compound & space group & system & theory & remark & result \\
\hline
CuNiO2 & C2/c & - & AM05+SOC & - & density of states within about 0.2 eV of the Fermi level 0.399 states/eV per atom; largest spin moment on one atom 0.667 μB; largest orbital moment on one atom, in size 0.053 μB \\
Cr3W2 & C2/m & - & hybrid DFT (HSE06) & - & density of states within about 0.2 eV of the Fermi level 0.409 states/eV per atom \\
Sb3GaS4Te2 & Cm & - & DFT-LDA & - & density of states within about 0.2 eV of the Fermi level 0.308 states/eV per atom \\
Ni8Mg & I4/mmm & - & DFT (r2SCAN) & - & density of states within about 0.2 eV of the Fermi level 1.066 states/eV per atom; spin polarisation near the Fermi level -69.76 %; shear modulus (Hill average) 90.55 GPa; Young's modulus (Hill average) 232.2 GPa; elastic constant C11 320.6 GPa; elastic constant C12 67.74 GPa \\
CuAu5In2 & Pmm2 & -2% equibiaxial strain in (010) & DFT (PBEsol) & doubtful: the k-mesh, or the interpolation on it, may be too coarse & density of states within about 0.2 eV of the Fermi level 0.328 states/eV per atom \\
HfNi3 & Pmmn & in the NbNi3 lattice & DFT (PBEsol) & - & density of states within about 0.2 eV of the Fermi level 0.471 states/eV per atom; shear modulus (Hill average) 89.32 GPa; Young's modulus (Hill average) 239.3 GPa; Poisson's ratio (Hill average) 0.340; longitudinal speed of sound in a polycrystal 5.453 km/s; transverse speed of sound in a polycrystal 2.687 km/s \\
RhPt2AlGa & Cmmm & -1.2% biaxial strain in the (100) plane & DFT (r2SCAN) & - & density of states within about 0.2 eV of the Fermi level 0.236 states/eV per atom; energy relative to the unstrained cell 3.874 meV/atom; mean in-plane stress, positive in tension -3.284 GPa \\
Ti5Hf & Amm2 & - & MS-PBEl & - & density of states within about 0.2 eV of the Fermi level 0.988 states/eV per atom \\
Au7Al & Fm-3m & - & mBEEF & - & density of states within about 0.2 eV of the Fermi level 0.285 states/eV per atom \\
Pt5PbP & P4/mmm & +1.2% biaxial strain in the (110) plane & rVV10 & - & density of states within about 0.2 eV of the Fermi level 0.363 states/eV per atom \\
Ni3AuSn2Sb & Cm & - & DFT (r2SCAN) & - & density of states within about 0.2 eV of the Fermi level 0.455 states/eV per atom \\
Mn4ZnGaN2 & P-6m2 & - & DFT-LDA & - & density of states within about 0.2 eV of the Fermi level 0.742 states/eV per atom; spin polarisation near the Fermi level -12.48 %; largest spin moment on one atom 2.688 μB \\
RuPd3Ge4 & Pm & +3% biaxial strain in the (001) plane, other dimensions held & DFT (r2SCAN) & - & density of states within about 0.2 eV of the Fermi level 0.390 states/eV per atom; energy relative to the unstrained cell 26.28 meV/atom; mean in-plane stress, positive in tension 8.441 GPa \\
CoNi2Ga3 & P4/mmm & - & r2SCAN+SOC & - & density of states within about 0.2 eV of the Fermi level 0.485 states/eV per atom \\
W3Mo2N5 & Cm & -1% equibiaxial strain in (001) & DFT (r2SCAN) & - & density of states within about 0.2 eV of the Fermi level 0.509 states/eV per atom; energy relative to the unstrained cell 4.327 meV/atom; mean in-plane stress, positive in tension -6.731 GPa \\
Ta5WV4 & P4/mmm & - & DFT (r2SCAN) & - & density of states within about 0.2 eV of the Fermi level 1.456 states/eV per atom; shear modulus (Hill average) 56.19 GPa; Young's modulus (Hill average) 154.5 GPa; elastic constant C11 299.9 GPa; elastic constant C12 165.9 GPa; elastic constant C13 154.7 GPa \\
AgAuS2 & C2/m & +2.25% biaxial strain in the (010) plane & r2SCAN+rVV10 & - & density of states within about 0.2 eV of the Fermi level 0.078 states/eV per atom; energy relative to the unstrained cell 4.190 meV/atom; mean in-plane stress, positive in tension 1.460 GPa \\
CrZrNbN3 & I4mm & - & DFT (r2SCAN) & - & density of states within about 0.2 eV of the Fermi level 0.361 states/eV per atom; spin polarisation near the Fermi level 22.28 %; largest spin moment on one atom 2.720 μB \\
MoV2C & Cmcm & - & DFT (r2SCAN) & - & density of states within about 0.2 eV of the Fermi level 0.454 states/eV per atom \\
Ti2CrIr2CuGa2 & P-4m2 & uniaxial [100] strain of +1.5% & vdW-DF & - & density of states within about 0.2 eV of the Fermi level 0.511 states/eV per atom; spin polarisation near the Fermi level -39.43 %; largest spin moment on one atom 1.503 μB \\
HfV4C4P & I4/mmm & - & LAK & - & density of states within about 0.2 eV of the Fermi level 0.667 states/eV per atom \\
Cr2Ir & Cmcm & -1.5% equibiaxial strain in (001) & DFT (PBEsol) & doubtful: the average over energy may be far from the value at the Fermi level itself, and can even change the other way & density of states within about 0.2 eV of the Fermi level 1.246 states/eV per atom \\
PdCoNi4 & Pmmm & - & DFT (r2SCAN) & - & density of states within about 0.2 eV of the Fermi level 1.097 states/eV per atom; spin polarisation near the Fermi level -74.44 %; largest spin moment on one atom 2.017 μB \\
BaSrMg2In6 & C222 & -4.5% equibiaxial strain in (001) & DFT-LDA & - & density of states within about 0.2 eV of the Fermi level 0.370 states/eV per atom \\